- amorphous La2Si2O7, one Kr atom, at one cell's bottleneck, centred 1.67 Å from the nearest atom of the undisturbed glass, closest contact Kr to O 2.85 Å: PBE0-D3(BJ) on r2SCAN+rVV10 geometries (remark: not checked against measurements; a learned potential made the glass; bonds of the glass change; a lower path may be missing; the top is approximate, as no saddle converged) activation energy for permeation, from the gas phase to the top of the easiest path through the glass 3.03 eV, bottleneck energy of the easiest diffusion path through the glass, relative to the most stable site 2.02 eV
- amorphous HfAl2O5, one Kr atom, at one cell's bottleneck, in a ring of 4 Al, 1 Hf and 5 O atoms, centred 1 Å from the nearest atom of the undisturbed glass, closest contact Kr to O 2.55 Å: rev-vdW-DF2 on r2SCAN+rVV10 geometries (remark: not checked against measurements; a learned potential made the glass; bonds of the glass change; one of the path's saddles is unconfirmed, so the barrier may be too low; a lower path may be missing) activation energy for permeation, from the gas phase to the top of the easiest path through the glass 6.51 eV
- vitreous TiSi2O6, one triplet O2 molecule, at one cell's bottleneck, in a ring of 3 Ti, 3 Si and 6 O atoms, centred 2.09 Å from the nearest atom of the undisturbed glass, closest contact O to O 2.54 Å: PBE0-D3(BJ) on r2SCAN+rVV10 geometries (remark: not checked against measurements; a learned potential made the glass; the search can miss sites where the gas takes an electron or reacts) activation energy for permeation, from the gas phase to the top of the easiest path through the glass 0.97 eV, bottleneck energy of the easiest diffusion path through the glass, relative to the most stable site 1.22 eV
- vitreous MgAl2O4, one N2 molecule, closest guest–host pair N···Mg at 2.17 Å, in one cell's bottleneck centred 1.59 Å from the nearest atom of the glass without the guest: r2SCAN on r2SCAN+rVV10 geometries (remark: not checked against measurements; a learned potential made the glass; bonds of the glass change; what the saddle joins is unconfirmed; a lower path may be missing; the top is approximate, as no saddle converged) activation energy for permeation, from the gas phase to the top of the easiest path through the glass 4.11 eV, bottleneck energy of the easiest diffusion path through the glass, relative to the most stable site 3.31 eV